Relaxed structures from a DFT study of S on N's site at the threading screw (c-type) dislocation in AlN (P63mc)

They can include metastable forms and reference structures, such as a clean host or a free molecule. Learned potentials proposed many of the starting structures, and made any amorphous part.

The defect in the dipole's cell (Al336N335S, charge +1), relaxed in r2SCAN:
672
Lattice="17.0646 -18.8737 2.4891 20.2065 18.8737 -2.4891 0 0 9.9566" pbc="T T T"
N 26.64 11.683 -1.419
N 17.38 11.671 -1.334
N 15.847 14.323 -1.321
N 20.459 11.692 -1.209
N 23.551 11.694 -1.238
N 18.91 14.405 -1.105
N 22.005 14.403 -1.053
Al 14.238 9.887 -1.024
Al 26.664 9.882 -0.874
Al 15.806 7.222 -0.825
Al 17.356 9.882 -0.768
Al 15.801 12.536 -0.827
N 20.448 17.108 -0.801
Al 25.113 7.191 -0.746
Al 20.454 9.888 -0.656
Al 23.558 9.889 -0.692
Al 25.114 12.579 -0.677
Al 17.352 4.507 -0.556
Al 18.904 7.191 -0.648
Al 22.009 7.191 -0.622
Al 18.9 12.583 -0.627
Al 22.006 12.584 -0.577
Al 20.457 4.499 -0.465
Al 23.573 4.495 -0.519
Al 17.339 15.27 -0.521
Al 20.451 15.275 -0.394
Al 18.908 1.815 -0.228
Al 22.022 1.811 -0.218
N 4.917 4.496 -0.105
N 31.183 1.856 -0.012
Al 23.534 -0.875 0.12
Al 1.797 0.878 0.086
Al 4.897 0.877 0.089
Al 35.95 0.876 0.132
N 7.982 4.611 0.097
Al 14.117 -0.91 0.2
Al 7.942 0.921 0.248
N 9.335 2.071 0.172
N 32.827 4.514 0.211
Al 26.574 -0.922 0.304
Al 32.753 0.915 0.255
N 9.602 7.205 0.402
Al 15.761 -3.559 0.5
Al 25.088 -3.588 0.533
Al 6.462 3.583 0.481
N 11.163 9.892 0.543
N 11.066 -4.497 0.601
N 11.162 4.502 0.587
N 29.79 -4.502 0.67
Al 29.696 -1.499 0.737
Al 11.067 1.497 0.672
N 29.707 4.501 0.683
Al 12.661 -3.519 0.826
Al 7.989 6.343 0.808
N 12.714 7.204 0.759
Al 26.611 -6.343 0.896
Al 31.304 3.522 0.897
Al 9.453 3.767 0.881
N 28.185 7.192 0.88
N 14.263 9.9 0.877
Al 28.079 -3.768 0.953
N 12.876 1.961 1.04
N 26.629 9.878 1.025
N 7.975 -4.485 1.054
N 31.506 -1.959 1.103
N 26.619 4.486 1.125
N 14.284 4.553 1.096
N 15.82 7.211 1.075
N 25.081 7.188 1.15
N 17.364 9.9 1.131
N 15.808 12.602 1.067
Al 11.122 -6.28 1.18
N 9.559 -1.737 1.22
Al 11.126 6.301 1.166
N 20.451 9.896 1.244
N 23.54 9.897 1.208
N 25.088 12.597 1.224
Al 9.56 -8.988 1.32
Al 29.747 -6.297 1.269
N 4.898 -4.475 1.344
N 28.197 1.735 1.286
N 17.349 4.474 1.343
Al 29.772 6.279 1.281
N 18.904 7.183 1.251
N 21.995 7.185 1.279
Al 12.682 8.997 1.317
N 18.906 12.608 1.272
N 21.997 12.603 1.322
N 20.445 4.474 1.436
N 23.543 4.477 1.384
N 17.349 15.313 1.369
Al 9.559 -3.617 1.511
N 6.426 -1.775 1.526
Al 28.214 8.981 1.466
Al 14.226 11.689 1.472
N 20.447 15.304 1.504
Al 8.009 -6.299 1.551
Al 31.335 -3.677 1.631
N 34.402 -1.746 1.627
N 15.772 1.75 1.581
N 25.068 1.777 1.573
Al 28.204 3.616 1.582
Al 12.709 3.681 1.558
Al 14.242 6.344 1.574
Al 26.658 6.298 1.638
Al 15.792 9.006 1.619
N 3.347 -1.77 1.665
N 18.883 1.771 1.672
N 21.988 1.772 1.683
Al 25.101 8.984 1.717
Al 17.341 11.689 1.744
Al 26.647 11.652 1.664
Al 15.764 14.389 1.732
Al 17.338 6.298 1.812
Al 18.895 8.989 1.797
Al 22 8.99 1.833
Al 23.551 11.683 1.84
Al 6.463 -3.61 1.914
Al 15.776 3.61 1.915
Al 20.446 6.294 1.912
Al 23.553 6.295 1.861
Al 20.445 11.687 1.867
N 17.305 -0.926 1.996
N 20.429 -0.92 1.988
N 23.535 -0.926 2.025
N 1.793 0.924 1.987
N 4.899 0.928 1.994
N 35.941 0.931 2.027
Al 25.107 3.611 1.966
Al 18.881 14.383 1.971
Al 21.997 14.378 2.024
Al 3.354 -3.602 2.073
N 14.094 -0.971 2.121
N 7.948 0.937 2.113
Al 18.887 3.605 2.076
Al 21.997 3.604 2.092
Al 7.879 -0.89 2.222
N 26.578 -0.937 2.168
Al 32.769 -0.947 2.245
Al 10.665 -0.717 2.203
Al 14.138 0.952 2.19
N 32.731 0.974 2.174
N 18.865 -14.384 2.334
N 18.874 -3.604 2.268
N 21.993 -3.603 2.287
Al 4.889 -0.915 2.334
Al 29.305 0.715 2.267
Al 17.319 0.918 2.339
Al 26.521 0.891 2.276
Al 20.433 17.066 2.27
N 15.737 -14.384 2.424
N 15.749 -3.607 2.395
N 25.103 -3.618 2.438
Al 1.795 -0.913 2.373
Al 35.951 -0.912 2.37
Al 20.434 0.918 2.373
Al 23.53 0.917 2.365
N 10.977 0.997 2.433
N 6.478 3.614 2.386
N 17.31 -11.718 2.521
N 20.429 -11.708 2.492
N 17.301 -6.279 2.5
N 20.452 -6.275 2.451
N 23.551 -6.299 2.545
N 29.607 -1.001 2.499
N 23.525 -11.65 2.608
N 15.742 -8.99 2.634
N 18.875 -8.989 2.557
N 22.006 -8.969 2.557
N 14.198 -11.675 2.695
N 25.11 -8.995 2.74
N 14.204 -6.333 2.697
N 12.635 -3.677 2.73
Al 15.739 -1.753 2.732
Al 18.872 -1.767 2.671
Al 21.985 -1.768 2.691
Al 3.349 1.773 2.674
N 9.558 3.694 2.741
N 8.032 6.322 2.709
N 26.652 -6.324 2.795
N 28.181 -3.696 2.812
Al 25.067 -1.779 2.82
Al 6.437 1.776 2.774
Al 34.377 1.758 2.777
N 31.278 3.679 2.802
Al 17.311 -15.307 2.875
Al 20.421 -15.307 2.857
N 12.632 -8.988 2.889
Al 20.438 -4.452 2.928
N 9.614 8.984 2.884
Al 14.197 -15.307 3.04
Al 18.875 -12.619 3.048
N 11.071 -11.677 2.995
Al 18.883 -7.132 3.025
Al 17.323 -4.453 2.979
Al 23.539 -4.475 3.009
Al 9.495 1.848 3.045
Al 4.913 4.468 2.967
Al 15.755 -12.617 3.142
Al 21.986 -12.608 3.088
Al 17.286 -9.928 3.093
Al 20.472 -9.916 3.058
Al 21.991 -7.169 3.115
N 11.079 -6.298 3.081
Al 28.124 -1.85 3.108
N 11.165 6.277 3.067
Al 23.536 -9.875 3.231
N 9.526 -8.986 3.217
Al 15.779 -7.195 3.207
N 29.783 -6.277 3.17
Al 14.237 -4.529 3.18
Al 7.983 4.516 3.227
Al 32.881 4.529 3.249
N 29.73 6.301 3.183
N 12.717 8.974 3.216
Al 14.208 -9.893 3.331
Al 25.081 -7.196 3.285
Al 26.607 -4.518 3.298
Al 12.723 -1.952 3.316
Al 12.659 -12.588 3.378
N 9.419 -3.724 3.38
Al 31.362 1.954 3.382
N 28.186 8.991 3.366
N 14.267 11.678 3.369
Al 26.648 -9.879 3.475
Al 12.669 -7.197 3.479
N 7.952 -6.328 3.451
N 31.298 -3.522 3.528
N 12.676 3.525 3.456
N 28.066 3.725 3.451
N 14.255 6.274 3.468
N 26.605 6.332 3.539
Al 9.576 7.192 3.472
N 15.813 8.979 3.517
Al 11.108 -9.897 3.623
Al 28.194 -7.186 3.585
N 25.078 8.997 3.617
Al 11.136 9.891 3.623
N 17.369 11.682 3.64
N 26.632 11.672 3.565
N 15.834 14.388 3.615
Al 11.096 -4.509 3.666
Al 11.08 4.497 3.685
Al 29.739 4.509 3.748
N 17.352 6.27 3.71
N 18.908 8.977 3.696
N 21.997 8.985 3.733
N 23.546 11.7 3.74
Al 9.559 -7.206 3.837
Al 29.705 -4.493 3.767
N 6.424 -3.576 3.823
N 10.96 -1.375 3.798
N 15.791 3.565 3.805
N 20.447 6.275 3.811
N 23.534 6.28 3.763
Al 12.671 7.192 3.848
N 20.456 11.692 3.768
N 29.601 1.371 3.863
N 25.072 3.578 3.876
N 18.909 14.399 3.873
N 22.007 14.405 3.925
N 3.336 -3.572 3.972
N 18.89 3.576 3.974
N 21.984 3.575 3.991
Al 28.21 7.204 3.95
Al 14.234 9.887 3.956
N 7.9 -0.871 4.069
N 14.131 0.869 4.105
N 26.543 0.869 4.125
Al 26.656 9.878 4.108
Al 15.793 12.576 4.127
Al 7.961 -4.594 4.171
Al 9.283 -2.057 4.205
N 4.876 -0.88 4.233
N 32.756 -0.865 4.16
N 17.314 0.882 4.231
Al 14.204 4.491 4.15
Al 26.607 4.594 4.242
Al 15.782 7.193 4.152
Al 25.088 7.22 4.234
Al 17.344 9.884 4.205
N 20.465 17.106 4.172
Al 31.092 -1.764 4.324
N 1.786 -0.881 4.271
N 35.941 -0.877 4.263
N 20.43 0.885 4.271
N 23.52 0.881 4.264
Al 12.467 1.77 4.262
Al 27.925 2.055 4.268
Al 18.889 7.19 4.327
Al 20.447 9.888 4.321
Al 23.549 9.898 4.287
Al 25.113 12.583 4.301
Al 4.896 -4.503 4.422
Al 17.319 4.497 4.419
Al 21.995 7.196 4.358
Al 18.897 12.58 4.35
Al 22.004 12.586 4.401
Al 20.437 4.501 4.512
Al 23.54 4.505 4.463
Al 17.346 15.264 4.455
N 15.807 -1.812 4.627
N 18.899 -1.799 4.57
N 22.017 -1.8 4.59
Al 34.342 -1.802 4.647
N 3.376 1.801 4.573
Al 15.713 1.809 4.6
Al 20.455 15.274 4.581
Al 3.34 -1.811 4.749
Al 6.427 -1.812 4.663
N 25.154 -1.808 4.721
N 6.52 1.797 4.674
Al 18.868 1.814 4.742
Al 25.069 1.812 4.709
N 34.437 1.815 4.672
N 17.309 -15.264 4.775
N 20.424 -15.266 4.757
N 20.451 -4.479 4.826
Al 21.982 1.814 4.766
N 14.183 -15.263 4.934
N 18.877 -12.58 4.949
N 18.888 -7.147 4.918
N 17.333 -4.487 4.876
N 23.572 -4.497 4.912
N 9.702 1.85 4.902
N 4.948 4.468 4.869
N 15.75 -12.586 5.039
N 21.996 -12.582 4.987
N 17.297 -9.917 4.987
N 20.473 -9.904 4.954
N 21.996 -7.186 5.019
N 28.336 -1.857 4.966
N 23.556 -9.879 5.129
N 15.796 -7.225 5.11
N 14.269 -4.61 5.076
N 12.914 -2.069 5.149
Al 17.351 -0.869 5.067
Al 20.453 -0.871 5.064
Al 23.572 -0.871 5.109
Al 1.815 0.876 5.064
Al 4.934 0.872 5.077
Al 35.986 0.877 5.097
N 8.062 4.507 5.118
N 32.904 4.613 5.146
Al 17.304 -17.1 5.176
N 14.202 -9.88 5.228
Al 18.885 -8.981 5.207
N 25.115 -7.2 5.182
N 26.691 -4.516 5.188
Al 14.303 -0.912 5.224
Al 26.765 -0.918 5.233
Al 8.133 0.912 5.176
N 31.55 2.074 5.215
N 12.643 -12.54 5.27
Al 18.894 -3.556 5.345
Al 32.94 0.916 5.281
Al 18.871 -14.409 5.415
N 12.649 -7.202 5.381
Al 22.01 -3.56 5.361
N 9.619 7.193 5.371
Al 15.76 -14.414 5.5
N 11.082 -9.888 5.522
N 28.241 -7.201 5.484
Al 20.444 -6.253 5.515
Al 15.784 -3.574 5.457
Al 25.113 -3.573 5.528
Al 6.492 3.556 5.475
N 11.172 9.884 5.523
Al 17.319 -11.711 5.584
Al 20.439 -11.702 5.556
Al 21.994 -8.98 5.631
Al 17.34 -6.262 5.563
Al 23.551 -6.271 5.627
N 11.088 -4.499 5.565
Al 11.18 -1.494 5.649
N 11.183 4.498 5.578
N 29.727 4.505 5.648
Al 23.527 -11.678 5.694
Al 15.785 -9.007 5.708
N 9.535 -7.198 5.737
N 29.811 -4.502 5.66
Al 29.82 1.497 5.715
N 12.712 7.19 5.745
Al 14.221 -11.681 5.765
Al 25.101 -8.984 5.813
Al 14.261 -6.34 5.789
Al 9.589 3.52 5.803
Al 8.038 6.281 5.781
Al 26.652 -6.289 5.867
Al 12.795 -3.764 5.859
Al 28.214 -3.524 5.876
Al 31.435 3.766 5.932
N 28.182 7.21 5.851
N 14.269 9.881 5.854
Al 12.662 -8.991 5.96
N 9.372 -1.958 6.017
N 14.273 4.487 6.032
N 15.815 7.188 6.048
N 26.638 9.903 6.007
N 15.849 12.543 6.028
Al 11.113 -11.681 6.08
Al 11.122 -6.297 6.144
N 7.963 -4.549 6.074
N 28.012 1.961 6.08
N 26.608 4.555 6.146
N 25.077 7.213 6.134
N 17.373 9.875 6.104
N 12.688 1.74 6.2
Al 11.126 6.28 6.157
Al 29.768 6.3 6.249
N 18.907 7.177 6.228
N 20.456 9.893 6.222
N 23.542 9.906 6.187
N 25.1 12.609 6.2
Al 9.563 -8.99 6.294
Al 29.744 -6.281 6.26
N 4.898 -4.468 6.322
N 31.32 -1.735 6.265
N 17.35 4.478 6.321
N 21.997 7.186 6.258
Al 12.687 8.985 6.296
N 18.918 12.597 6.252
N 22.006 12.605 6.301
N 20.451 4.473 6.414
N 23.545 4.475 6.362
Al 28.217 8.997 6.445
Al 14.244 11.669 6.439
N 17.382 15.299 6.365
Al 9.538 -3.677 6.537
N 15.821 1.781 6.504
Al 12.688 3.62 6.489
Al 14.238 6.3 6.528
N 20.469 15.304 6.48
Al 8.005 -6.338 6.553
Al 31.313 -3.617 6.561
N 34.451 -1.774 6.551
N 6.476 -1.746 6.559
N 18.901 1.775 6.644
N 25.118 1.751 6.605
Al 28.183 3.678 6.609
Al 26.653 6.343 6.641
Al 15.794 8.988 6.592
Al 26.67 11.687 6.642
N 3.364 -1.766 6.65
N 22.008 1.771 6.667
Al 25.104 9.005 6.7
Al 17.364 11.654 6.722
Al 15.847 14.281 6.731
Al 17.341 6.297 6.79
Al 23.556 6.297 6.84
Al 18.904 8.979 6.775
Al 22.005 8.99 6.811
Al 20.458 11.682 6.847
Al 23.563 11.692 6.818
Al 6.47 -3.604 6.893
Al 15.784 3.615 6.892
Al 25.116 3.608 6.946
Al 20.451 6.292 6.89
N 17.347 -0.92 6.973
N 20.459 -0.915 6.965
N 23.584 -0.922 7.003
N 1.819 0.924 6.965
N 4.943 0.93 6.972
N 35.984 0.93 7.003
Al 18.913 14.372 6.952
Al 22.016 14.379 7.002
N 17.325 -17.068 7.075
Al 3.359 -3.599 7.054
N 14.294 -0.927 7.089
N 32.938 0.936 7.147
N 8.154 0.975 7.098
Al 18.894 3.607 7.051
Al 22.005 3.603 7.073
N 18.891 -3.592 7.248
N 26.787 -0.975 7.153
Al 8.108 -0.947 7.167
Al 30.212 -0.716 7.247
Al 11.58 0.72 7.18
Al 14.364 0.899 7.2
Al 26.749 0.948 7.222
N 18.88 -14.386 7.314
N 22.024 -3.588 7.259
Al 4.928 -0.912 7.316
Al 32.997 -0.892 7.256
Al 35.989 -0.913 7.343
Al 17.357 0.924 7.313
Al 23.57 0.918 7.349
Al 20.473 17.065 7.255
N 15.755 -14.395 7.399
N 20.464 -6.24 7.424
N 15.757 -3.592 7.362
N 25.129 -3.614 7.423
N 11.27 -0.995 7.41
Al 1.813 -0.913 7.351
Al 20.454 0.921 7.351
N 6.499 3.61 7.371
N 17.291 -11.731 7.496
N 20.471 -11.732 7.469
S 18.877 -8.987 7.466
N 22.05 -8.993 7.542
N 23.561 -6.295 7.526
N 17.308 -6.242 7.475
N 29.909 1 7.477
N 23.558 -11.685 7.594
N 15.718 -8.994 7.622
Al 3.376 1.772 7.649
N 14.214 -11.647 7.67
N 25.139 -8.997 7.71
N 14.219 -6.318 7.689
N 12.688 -3.691 7.719
Al 18.9 -1.756 7.653
Al 22.018 -1.758 7.665
Al 6.508 1.758 7.711
N 9.614 3.677 7.708
N 8.045 6.331 7.672
Al 20.437 -15.313 7.833
N 26.67 -6.335 7.758
N 28.241 -3.679 7.78
Al 15.805 -1.757 7.752
Al 25.142 -1.761 7.755
Al 34.45 1.776 7.8
N 31.335 3.696 7.791
Al 17.326 -15.311 7.853
N 12.614 -8.972 7.862
Al 17.318 -4.418 7.945
Al 20.469 -4.416 7.895
Al 14.215 -15.301 8.001
Al 18.883 -12.618 8.015
N 11.081 -11.661 7.984
N 11.081 -6.271 8.046
Al 23.557 -4.468 7.991
Al 12.751 -1.843 8.023
Al 4.925 4.459 7.954
Al 22.019 -12.653 8.062
Al 15.745 -12.644 8.109
Al 22 -7.171 8.085
Al 31.392 1.849 8.087
N 11.169 6.297 8.058
N 29.733 6.28 8.149
Al 17.09 -10.046 8.242
Al 20.68 -10.039 8.198
Al 23.594 -9.896 8.204
N 9.525 -8.965 8.195
Al 15.788 -7.187 8.187
Al 18.893 -6.886 8.161
N 29.789 -6.301 8.161
Al 14.262 -4.509 8.207
Al 26.639 -4.532 8.227
Al 8.011 4.529 8.157
N 12.72 8.983 8.194
Al 14.173 -9.874 8.31
Al 25.095 -7.198 8.254
Al 9.524 1.954 8.296
Al 32.909 4.516 8.277
N 28.189 8.98 8.345
N 14.272 11.672 8.34
Al 12.692 -12.536 8.367
N 7.991 -6.268 8.447
N 31.452 -3.724 8.43
N 9.57 -3.52 8.435
Al 28.156 -1.955 8.36
N 12.829 3.724 8.359
N 14.296 6.329 8.429
Al 26.662 -9.892 8.453
Al 12.668 -7.182 8.453
N 28.218 3.523 8.506
N 26.645 6.276 8.535
Al 9.578 7.194 8.457
N 15.826 8.994 8.493
Al 11.1 -9.879 8.606
Al 28.199 -7.195 8.569
Al 11.152 4.509 8.645
N 25.092 8.982 8.597
Al 11.135 9.885 8.602
Al 11.165 -4.49 8.664
Al 29.779 -4.51 8.727
Al 29.812 4.494 8.746
N 17.367 6.279 8.692
N 23.549 6.271 8.738
N 18.917 8.975 8.676
N 22.004 8.981 8.711
Al 9.574 -7.185 8.828
N 6.455 -3.56 8.784
N 29.916 -1.371 8.843
N 11.289 1.374 8.778
N 15.824 3.578 8.802
N 25.105 3.564 8.837
N 20.459 6.273 8.79
Al 12.688 7.205 8.815
Al 28.226 7.189 8.94
N 3.357 -3.57 8.952
N 14.349 0.873 9.048
N 18.913 3.575 8.95
N 22.007 3.574 8.971
Al 8.041 -4.485 9.129
N 8.114 -0.864 9.082
N 32.975 -0.869 9.104
N 26.759 0.865 9.137
Al 14.286 4.596 9.149
Al 31.593 -2.054 9.248
Al 9.775 -1.765 9.241
N 1.817 -0.879 9.249
N 4.933 -0.876 9.209
N 35.999 -0.876 9.243
N 17.372 0.883 9.212
N 20.462 0.885 9.25
N 23.578 0.879 9.242
Al 12.964 2.058 9.185
Al 26.689 4.487 9.199
Al 28.424 1.764 9.302
Al 4.927 -4.491 9.398
N 3.349 1.807 9.547
Al 6.532 -1.803 9.579
N 18.872 -1.798 9.553
N 21.988 -1.802 9.564
N 6.44 1.819 9.605
Al 15.82 1.815 9.642
Al 25.176 1.805 9.626
N 20.439 -15.266 9.733
Al 3.38 -1.808 9.721
N 15.731 -1.796 9.654
N 25.076 -1.822 9.651
Al 34.451 -1.809 9.688
N 34.364 1.805 9.7
N 17.32 -15.264 9.754
N 17.307 -4.48 9.849
N 20.435 -4.483 9.798
N 14.205 -15.259 9.906
N 18.878 -12.582 9.914
N 23.547 -4.503 9.89
N 12.552 -1.851 9.88
N 15.755 -12.58 10.01
N 21.998 -12.589 9.962
N 20.46 -9.902 10.046
N 18.877 -7.153 10.01
N 21.991 -7.186 9.982
Al 20.434 -0.872 10.044
N 17.295 -9.905 10.087
N 23.554 -9.887 10.098
N 15.762 -7.192 10.081
N 26.611 -4.615 10.123
N 14.19 -4.509 10.098
Al 17.315 -0.868 10.058
Al 17.329 -17.1 10.158
N 14.19 -9.875 10.206
N 25.092 -7.231 10.154
N 27.966 -2.075 10.193
N 12.657 -12.55 10.265
Al 18.878 -3.558 10.326
Al 21.992 -3.561 10.344
Al 18.881 -14.412 10.389
N 26.677 -9.891 10.354
N 12.632 -7.193 10.352
Al 15.771 -14.407 10.48
N 11.079 -9.887 10.503
N 28.227 -7.207 10.471
Al 20.462 -6.246 10.527
Al 17.325 -11.737 10.597
Al 20.435 -11.733 10.566
Al 18.88 -8.982 10.585
Al 22.015 -8.965 10.63
Al 23.543 -6.277 10.599
Al 17.3 -6.245 10.575
Al 23.531 -11.683 10.666
Al 15.745 -8.971 10.711
N 9.537 -7.191 10.724
Al 14.227 -11.678 10.755
Al 25.091 -9.001 10.797
Al 14.215 -6.284 10.761
Al 12.655 -8.982 10.947
Al 11.114 -11.685 11.054
N 17.297 -17.067 12.059
